Calculated properties

When aluminum incorporated on the silicon sublattice (site 1 of 2) in orthorhombic Sn₃Ge₂Si (#25) (sublattice concentration 1/4) is calculated with PBEsol, the ΔE_sub is -0.09 eV. When hafnium on a lattice site in face-centered cubic cobalt (6.25% Hf-doped) is calculated with r2SCAN+rVV10, the D(E) averaged from about 0.4 eV below to about 0.4 eV above E_F is 0.732 states/eV per atom, the near-E_F spin polarization is -65.06 %, the cell spin magnetic moment is 25.78 μ_B and the maximum local spin moment is 2.024 μ_B. When Li substituting for Au (site 1 of 3) in Ba2Au4Sn3Sb (C222) (1 in 12) is calculated with GAM (remark: doubtful: it includes the strain energy of another functional's geometry), the ΔE_sub is 0.25 eV. We ran r²SCAN on a neutral tantalum antisite on the molybdenum site (next to 5 Ge and 4 Si) in monoclinic TaMo₃Si₂Ge₆ (#6) (relative to the pure elements, supercell of 24 atoms) and found that its E_form is 0.19 eV.